| Crystal | Symmetry | Case | Method | Remark | Formation energy [eV/atom] | experiment |
|---|---|---|---|---|---|---|
| Sr<sub>8</sub>Cu<sub>3</sub>In<sub>4</sub>N<sub>5</sub> | Immm, No. 71 | - | r2SCAN meta-GGA | - | -0.63 | - |
| CeSi<sub>2</sub>P<sub>6</sub> | Cmc2<sub>1</sub>, No. 36 | - | r2SCAN meta-GGA | - | -0.54 | - |
| Sc<sub>4</sub>RuCu<sub>2</sub>Ga | R-3m, No. 166 | - | r2SCAN meta-GGA | - | -0.49 | - |
| CuAlTeSe | I2<sub>1</sub>2<sub>1</sub>2<sub>1</sub>, No. 24 | - | r2SCAN meta-GGA | - | -0.56 | - |
| orthorhombic PrMnO<sub>3</sub> | - | - | r2SCAN+U | - | -2.94 | - |
| holmium nickelate perovskite | Pnma, No. 62 | - | r2SCAN meta-GGA | - | -2.57 | - |
| CuAl<sub>0.375</sub>In<sub>0.625</sub>Se<sub>2</sub> | I-42d, No. 122 | random-alloy phase | r2SCAN meta-GGA | - | -0.63 | - |
| LaCu<sub>0.875</sub>Ga<sub>0.125</sub>O<sub>3</sub> | R-3c, No. 167 | random-alloy phase | r2SCAN meta-GGA | - | -2.35 | - |
| V3Te4 | C2/m | - | r2SCAN meta-GGA | - | -0.59 | - |
| Nb1.75Fe0.25O5 | C2/c | random alloy | r2SCAN meta-GGA | - | -2.63 | - |
| Zn0.756Sn0.244S | F-43m | random alloy | r2SCAN meta-GGA | The cell didn't keep the structure that is given, since its atoms moved up to 1.7 Å from their sites, so its values are those of a distorted form | -0.74 | - |
| Zr5Ge1.5Ga1.5 | P63/mcm | random alloy | r2SCAN meta-GGA | - | -0.74 | - |
| Pm3SmO6 | R-3 | - | r2SCAN meta-GGA | - | -3.67 | - |
| (Ga<sub>0.875</sub>As<sub>0.125</sub>)<sub>2</sub>O<sub>3</sub> | C2/m, No. 12 | random-alloy phase | r2SCAN meta-GGA | - | -1.90 | - |
| Al<sub>2</sub>Ti<sub>7</sub>O<sub>15</sub> | C2/m, No. 12 | - | r2SCAN meta-GGA | - | -3.26 | - |
| Sr<sub>6</sub>CaZr(BO<sub>3</sub>)<sub>6</sub> | R-3, No. 148 | - | r2SCAN meta-GGA | - | -3.13 | - |
| Gd2MoTiO7 | I4_1/a, #88 | configurationally random alloy | r2SCAN+U | - | -3.26 | - |
| Ba4Ta2O9 | P63/m | - | r2SCAN meta-GGA | - | -3.23 | - |
| La2Fe2I | P63/mmc | - | r2SCAN+rVV10 | - | -0.45 | - |
| GeAs<sub>4</sub>Te<sub>7</sub> | P-3m1, No. 164 | - | r2SCAN+rVV10 | - | 0.00 | - |
| CuW<sub>0.125</sub>Mo<sub>0.875</sub>O<sub>4</sub> | P-1, No. 2 | random-alloy phase | r2SCAN meta-GGA | - | -1.67 | - |
| Hf0.75Zr0.25O2 | Pbca | random alloy | r2SCAN meta-GGA | - | -3.77 | - |
| AgGaS0.5Se1.5 | I-42d | random alloy | r2SCAN meta-GGA | - | -0.56 | - |
| CoCrB | I4/mcm, No. 140 | random-alloy phase | r2SCAN meta-GGA | - | -0.16 | - |
| In<sub>0.5</sub>La<sub>0.5</sub>Te | Fm-3m, No. 225 | random-alloy phase | r2SCAN+rVV10 | - | -1.18 | - |
| UAs2 | P4/nmm | - | r2SCAN meta-GGA | - | -0.89 | formation enthalpy = -252 kJ/mol (298 K) |
| Ho2ReC2 | Pnma | - | r2SCAN meta-GGA | - | -0.59 | - |
| Mg<sub>0.938</sub>Cr<sub>0.062</sub>S | Fm-3m, No. 225 | random-alloy phase | r2SCAN meta-GGA | - | -1.61 | - |
| V<sub>2</sub>B<sub>3</sub> | Cmcm, No. 63 | - | r2SCAN meta-GGA | - | -0.85 | formation enthalpy = -345.18 kJ/mol (298 K) |
| Ti8C4O3 | C2/m | - | r2SCAN meta-GGA | - | -1.72 | - |
| CoSnZr | I4/mcm, No. 140 | random-alloy phase | r2SCAN meta-GGA | - | -0.21 | - |
| MnAl<sub>0.5</sub>Mg<sub>0.5</sub>Ge | P4/nmm, No. 129 | random-alloy phase | r2SCAN meta-GGA | - | -0.21 | - |